HSE gives the Nb_Zr–V_O pair in monoclinic ZrO₂ (charge +2, spin 1/2, on the O site with 3 Zr at a mean 2.09 Å, about C1 symmetry, nucleus: Zr with 7 O at 2.05 to 2.28 Å, 3.4 Å from the atom with the most spin) (remark: hardly checked against measurements for such a metal; the isotropic part is numerically unsure by about 3 MHz; the isotropic part lacks core polarization) an a_iso(⁹¹Zr) of -13.0 MHz. GGA-PBEsol predicts that Mg_3 on clean W-terminated WC(0001) (most stable structure located, not reacted with the substrate) (remark: the same calculation in r2SCAN+rVV10 missed its lab check; a much lower form may have been missed; the program warned about an electronic state; the heaped form may be barely stable, or a saddle) has a binding energy per atom relative to isolated adatoms (positive = bound) of 0.19 eV, an E_detach (one atom to an isolated adatom) of 0.32 eV, an energy per metal atom referenced to the bulk phase of the metal of -0.30 eV and an Eb/n relative to isolated gas-phase atoms (positive = bound) of 2.01 eV. r²SCAN predicts that a Ga atom (bonded to 4 O; to 5 O without the defect; 2.30 Å from the defect) at an O vacancy (charge +2; the missing O was bonded to 1 Ga and 3 Zn; nearest metals Zn at 2.1 Å, Ga at 2.3 Å, Zn at 2.5 Å, Zn at 2.7 Å and Zn at 2.9 Å) in Ga-Zn-O in the amorphous phase (Ga:Zn at. ratio 1:2) (remark: such values missed their lab check; a learned potential made the glass; includes a lasting rearrangement of the glass) has a nuclear quadrupole coupling constant C_Q of ⁷¹Ga of 27.3 MHz and a quadrupolar asymmetry of 0.60. r2SCAN+rVV10 gives the etch step (*O)SiF3 + F2(g) → *OF + SiF4(g) (F2 breaking the last Si-O back bond; once the site has reacted with 1 HF) on (0001)-oriented α-quartz (SiO₂) with 9.7 × 10¹⁴ geminal surface hydroxyls per cm² (periodic slab with a lateral area of 1.44 nm²) a zero-point contribution to ΔE_rxn from separated reactants to separated products of 0.00 eV. PBEsol on r2SCAN geometries predicts that Cr in solid solution in TiB₂ [#191] (Δμi ≤ 0 and vacancy E_f ≥ 0 as the only bounds on the rich limits, no limits from other compounds) (remark: the same calculation in r2SCAN missed its lab check; may not be converged with the cell's size; this route is in doubt) has an equilibrium Ea for Ti-vacancy-assisted diffusion from the ground-state site, Ti-rich of 11.06 eV and an activation energy for Ti-vacancy-mediated diffusion at equilibrium under B-rich conditions, referenced to the most stable site of 7.67 eV. GGA-PBEsol gives polar orthorhombic (Pca21) Hf₀.₅Zr₀.₅O₂ with Ba on 3.12% of the cation sites and compensating vacancies on 1.56% of the O sites ((001) film, +1% biaxial strain, Zr₁₆Hf₁₅BaO₆₃ SQS cell, homogeneous polarization switching via Pbcm with O crossing the cation planes) (remark: not checked against measurements) a ΔEsw (switching barrier) of 149.4 meV per formula unit, a ΔE between final and initial polarization states, E_final − E_initial, with dopants kept on their original sites of 0.7 meV per formula unit and a spontaneous polarization Ps (half the switched charge along c) of 65.3 μC cm⁻². PBE0-D3(BJ)//ωB97X-D3(BJ) predicts that the gas-phase dissociative electron attachment e⁻ + TaCl3(OiPr)2 → TaCl3(OiPr) + OiPr⁻ (remark: not checked against measurements) has a 0 K thermochemical threshold energy of 2.58 eV. ωB97M-V//ωB97X-D3(BJ) gives gaseous In(OH)(Me-amd)2 (name: bis(N,N'-dimethylacetamidinato)(hydroxo)indium) (remark: not checked against measurements) a vertical ionization energy of 7.47 eV, an adiabatic IP of 7.02 eV, an adiabatic EA with rearrangement of the anion of 0.08 eV and a vertical detachment energy of the isomerized anion of 2.46 eV.